gas-phase dissociation 4-CF3C6H4NH2⁺ → C7H5F3N⁺ (SMILES [NH]c1ccc(C(F)(F)F)cc1) + H, parent molecule: 4-(trifluoromethyl)aniline; ωB97M-V//ωB97X-D3(BJ) (remark: not checked against measurements); 0 K dissociation energy 4.37 eV